Calculated properties

transition-state theory on optB88-vdW//r²SCAN+rVV10 run on W(110) (clean surface), tris(tert-butoxy)(hydroxy)silane adsorbed on a full inhibitor layer of aniline (bound by aniline → C6H6N* + ½ H2; 2.7 per nm²), 1.48 nm² cell (remark: not checked against measurements; with estimated vibrations) finished: Arrhenius activation energy of molecular desorption (250 °C) = 1.20 eV, log10 of the rate constant of molecular desorption in s⁻¹ (150 °C) = 5.4, log10 of the rate constant of molecular desorption in s⁻¹ (250 °C) = 8.1, log10 of the rate constant of molecular desorption in s⁻¹ (350 °C) = 10.0
optB88-vdW//r²SCAN+rVV10 run on Cu(100) with 0.5 ML Cl in fourfold hollows, c(2×2), tricarbonyl(trimethylenemethane)ruthenium adsorbed, 1.01 nm² cell (remark: not checked against measurements) finished: molecular adsorption energy (negative if bound) = -0.56 eV
transition-state theory on rev-vdW-DF2//r²SCAN+rVV10 run on Ru(0001) (clean surface), reaction [C6H17N2Si]* + Ru(acac)2(CO)2 → [C6H17N2Si]Ru(acac)2(CO)* + CO (Ru(acac)2(CO)2 = bis(acetylacetonato)dicarbonylruthenium) at a full inhibitor layer of bis(dimethylamino)dimethylsilane (bound by SiMe2(NMe2)2 → SiC6H17N2* + ½ H2; 1.9 per nm²), 1.57 nm² cell, gas at 10 Pa (remark: not checked against measurements; from a constrained structure, not a true saddle; with estimated vibrations) finished: log10 of the net rate per site in s⁻¹, ignoring competing reactions (150 °C) = -20.3, log10 of the net rate per site in s⁻¹, ignoring competing reactions (250 °C) = -17.1, log10 of the net rate per site in s⁻¹, ignoring competing reactions (350 °C) = -14.9
r²SCAN+rVV10 run on bare amorphous HfO2, reaction Ru(tmm)(CO)3 → Ru(tmm)(CO)2* + CO (Ru(tmm)(CO)3 = tricarbonyl(trimethylenemethane)ruthenium) at a full inhibitor layer of aniline (bound by aniline → C6H6N* + H*; 1.7 per nm²), 1.19 nm² cell (remark: not checked against measurements; an unconfirmed saddle; one patch of a glass that a learned potential made) finished: transition-state energy (relative to the separated reactants) = 1.17 eV, activation barrier (from the adsorbed state) = 1.94 eV, shift of the transition-state energy by the inhibitor (inhibited less uninhibited surface, each at its best site) = 1.03 eV
HSE06-D3(BJ)//r²SCAN+rVV10 run on low-cristobalite SiO2(101) carrying 4.9 Si-H moieties per nm², reaction Si-H* + HfCp(NMe2)3 → Si-NMe2* + HfH(C5H5)(NMe2)2 (HfCp(NMe2)3 = (cyclopentadienyl)tris(dimethylamido)hafnium), 1.63 nm² cell (remark: r2SCAN+rVV10 missed its lab check on barriers) finished: activation barrier (from the adsorbed state) = 0.71 eV, transition-state energy (relative to the separated reactants) = -0.05 eV
optB88-vdW//r²SCAN+rVV10 run on clean TiN(100) surface, reaction CoCp2 → C10H9Co* + H* (by C-H scission, with the H going to the surface's N; CoCp2 = bis(cyclopentadienyl)cobalt), 1.16 nm² cell (remark: r2SCAN+rVV10 missed its lab check on barriers) finished: activation barrier (from the adsorbed state) = 1.20 eV, transition-state energy (relative to the separated reactants) = 0.27 eV
transition-state theory on rev-vdW-DF2//r²SCAN+rVV10 run on bare NiSi(010), in the setting Pnma, whose b is the shortest axis, tetrakis(dimethylamido)hafnium adsorbed, 1.13 nm² cell, gas at 10 Pa (remark: not checked against measurements; crowded by its periodic images; the slab has a lower form) finished: log10 of the equilibrium fractional coverage by the intact molecule, ignoring reactions (250 °C) = 0.0
optB88-vdW//r²SCAN+rVV10 run on amorphous Al2O3 with 7.2 OH per nm², MoO2Cl2 adsorbed on a full inhibitor layer of acetic acid (bound by AcOH + OH* → C2H3O2* + H2O; 5.4 per nm²), 1.11 nm² cell (remark: not checked against measurements; one patch of a glass that a learned potential made; the reference layer relaxed to a lower form; the slab has a lower form) finished: molecular adsorption energy (negative if bound) = -0.90 eV
optB88-vdW//r²SCAN+rVV10 run on non-crystalline Si3N4 with 4.3 surface NH2 and 4.3 surface NH per square nanometer, reaction N-H* + Al(iBu)3 → N-Al(iBu)2* + isobutane (Al(iBu)3 = triisobutylaluminium), 2.33 nm² cell (remark: r2SCAN+rVV10 missed its lab check on barriers; a lower path may exist; its edge-sharing tetrahedra may be unusually reactive; one patch of a glass that a learned potential made; the slab has a lower form) finished: activation barrier (from the adsorbed state) = 1.22 eV, transition-state energy (relative to the separated reactants) = -0.90 eV
transition-state theory on ωB97M-V//r²SCAN+rVV10 run on Si(100)-2×1 fully covered by H–Si–Si–NH2 dimers with the same orientation along the row, reaction Mo(CO)6 → MoC6O6(NH2)* (in which the surface's Si-N bond parts, with what it took from the surface in brackets), 1.18 nm² cell, gas at 10 Pa (remark: r2SCAN+rVV10 missed its lab check on sticking probabilities; the product can fall back, so it assumes a further step that takes 1 s; with estimated vibrations) finished: log10 of the net rate per site in s⁻¹, ignoring competing reactions (150 °C) = -15.6, log10 of the net rate per site in s⁻¹, ignoring competing reactions (250 °C) = -15.6, log10 of the net rate per site in s⁻¹, ignoring competing reactions (350 °C) = -15.6, log10 of the net rate per site in s⁻¹, ignoring competing reactions (450 °C) = -15.6